formula  functional  remark  shortest adsorbate-to-substrate Al–Ru bond distance [Å]  shortest bond from adsorbate Al to surface Al [Å]  shortest adsorbate-to-substrate F–Al bond distance [Å]  shortest adsorbate-to-substrate H–Ru bond distance [Å]  intramolecular Al–C bond length of the adsorbed species [Å]  intramolecular C–H bond length of the adsorbed species [Å]
AlH(CH3)F on the Al/Ru-terminated (110) surface of RuAl  rev-vdW-DF2  some starts fell apart, so it may be short-lived  2.51  2.74  1.96  1.68  1.95  1.10